When Mo1 Pd1 S4 in P2₁/c, no. 14 (in the MoPdSe₄ lattice) is calculated with DFT (PBEsol), the electronic DOS in a window of about ±0.4 eV centered on the Fermi energy is 0.613 states/eV per atom.
When Al1 Au3 Ge4 Sr2 in P4̄m2, no. 115 is calculated with DFT (PBEsol), the heat of formation is -0.54 eV per atom.
We ran hybrid DFT (HSE06) on Cl1 La1 Se1 in Pnma, no. 62 and found that its computed band gap is 2.13 eV.
When Ba2 Bi1 N4 V1 in P4mm, no. 99 is calculated with WC, the electronic DOS in a window of about ±0.2 eV centered on the Fermi energy is 0.160 states/eV per atom.